DFT (r2SCAN) gives GaLaSr2S5 [Pna21, no. 33] a density of 4.09 g/cm^3, a decomposition energy (negative if stable) of 84 meV atom⁻¹ and an E_coh of 4.77 eV/atom.

r2SCAN+rVV10 predicts that GaMgAt5 [C2/m, no. 12] has a decomposition energy (negative if stable) of 8 meV atom⁻¹.

r2SCAN+U gives Fe2CoBa2O7 [P-421m, no. 113] a magnetic moment of 0.42 Bohr magnetons per atom.

DFT (r2SCAN) gives Li8GeO3N2 [C2, no. 5] a ΔH_f of -1.39 eV/atom.

DFT (r2SCAN) predicts that B28C3 [P1, no. 1] has a shear modulus of elasticity of 203 GPa and an E of 473 GPa.

DFT (r2SCAN) predicts that ZrB3 [Pmma, no. 51] has a V/N of 9.6 Å^3/atom.

DFT (r2SCAN) gives CaNiSnN2 [P4/nmm] a V/N of 17.0 Å^3/atom.

r2SCAN+rVV10 gives SnSc2Au2S4 [Cm, no. 8] a decomposition energy (negative if stable) of 50 meV atom⁻¹.

DFT (r2SCAN) predicts that Zr2GeO6 [C2/c, no. 15] has a V/N of 10.8 Å^3/atom.

DFT (r2SCAN) predicts that Fe3Ni4Zn [P4/mmm] has a calculated band gap E_g of 0.00 eV.

DFT (r2SCAN) predicts that Fe2Ga2Ge3 [P-4m2] has a site magnetic moment (max.) of 2.75 Bohr magnetons, a μ_0M_s of 0.40 T, an absolute spin polarisation at the Fermi level of 24 % and a ferromagnetic stabilization energy relative to the lowest competing magnetic order of -5 meV per magnetic atom.

DFT (r2SCAN) gives AlPO4 [P-4m2, no. 115] a magnetic moment of 0.00 Bohr magnetons per atom.